Calculated properties

AlB2-type WB2 (space group P6/mmm) by r2SCAN -> crystal density 13.00 g cm⁻³, crystal binding energy relative to isolated atoms 6.83 eV/atom, total DOS at the Fermi energy 0.43 per eV per atom; vs experiment: WB2 (hexagonal): density = 12.75 g/cm³